Computed values

Formula  System  Method  HSE06 conduction band offset relative to CdTe [eV]  Ev(CdTe) − Ev at the HSE06 level [eV]  Minimum band offset relative to CdTe (HSE06) [eV]
hexagonal GaN (10-10) surface  against: CdTe  band alignment (HSE06, as a correction to r2SCAN+rVV10)  0.99  0.65  0.65